DFT (r2SCAN) gives CrMnP2 [Pmn21] an elastic constant (C44) of 117 GPa, an elastic constant (C55) of 63.1 GPa and an elastic constant (C66) of 91.3 GPa.
DFT (r2SCAN) gives Al2IrTi3N [Fd-3m] a shear modulus of 119 GPa, a Young's modulus of 298 GPa, a Poisson ratio of 0.25, a density of 7.10 g/cm³, a hydrostatic bulk modulus of 196 GPa and a universal anisotropy index of 0.04.
hybrid DFT (HSE06) predicts that CeNaRb2F6 [I4/m] has a calculated band gap of 4.1 eV.
DFT (r2SCAN) gives Ru4BaAs12 [Im-3] a states at the Fermi level per eV per atom of its element (Ba 5d) of 0.071, a states at the Fermi level per eV per atom of its element (Ru 4d) of 0.51, a states at the Fermi level per eV per atom of its element (As 4s) of 0.003 and a states at the Fermi level per eV per atom of its element (As 4p) of 0.16.
DFT (r2SCAN) predicts that Pa2O2Se [P-3m1] has a sizes of spin moments (with spin-orbit coupling, Pa) of 0.08 μB.
DFT (r2SCAN) predicts that eta carbide (Fe2C) has a states at the Fermi level per eV per atom of its element (Fe 3d) of 0.71 and a states at the Fermi level per eV per atom of its element (C 2p) of 0.084.
r²SCAN+U gives Ag2NiInF7 [Imma] an electron density of states mass of 0.50 m_e, an effective density of conduction states at 300 K of 8.9e+18 per cm³, a distance to the next conduction band of its spin of 2.43 eV, a hole mass of 32 m_e, a hole density of states mass of 26 m_e and an effective density of valence states at 300 K of 3.3e+21 per cm³.
r²SCAN+rVV10 predicts that C5H6NO3P [Pna21] has a formation energy of -0.6 eV/atom.
r²SCAN+rVV10 predicts that K2Ce2Se5 [Cmce] has a volume of 28 Å³/atom.
DFT (r2SCAN) predicts that AuYO2 [R-3m] has a field gradient Vzz (Y) of 13.2 ×10²¹ V/m², a field gradient's asymmetry (Y) of 0.00, a field gradient Vzz (O) of 8.55 ×10²¹ V/m², a field gradient's asymmetry (O) of 0.00, a quadrupole coupling size (O) of 5.29 MHz and a highest NQR line (O) of 1.59 MHz.
DFT (r2SCAN) gives Nb2W3B2 [C2/m] a states at the Fermi level per eV per atom of its element (Nb 4d) of 0.47, a states at the Fermi level per eV per atom of its element (W 5d) of 0.38 and a states at the Fermi level per eV per atom of its element (B 2p) of 0.057.
r²SCAN+rVV10 shifted to the HSE06 gap predicts that Rb3LaCe2Se6 [C2/m] has a refractive index at long wavelengths of 2.05, an electronic permittivity of 4.19, a refractive index at 589 nm of 2.11, a birefringence at long wavelengths of 0.093, a birefringence at 589 nm of 0.109 and a Abbe number of 24.